First-principles data

Compound	System	Functional	Remark	Average ICOHP of uncleaved indium–phosphorus back bonds before the surface is modified (raised surface In with 2 added I attached) [eV]	Mean post-modification ICOHP of the unbroken back bonds to phosphorus for a lifted surface indium atom bonded to 2 of the added iodine atoms [eV]
initially bare InP(110), after adsorbing 2.7 I per nm²	1.47 nm² cell	r²SCAN+rVV10	a rebuilt layer, which a real surface needn't reach; from a provisional projection	-5.07	-4.09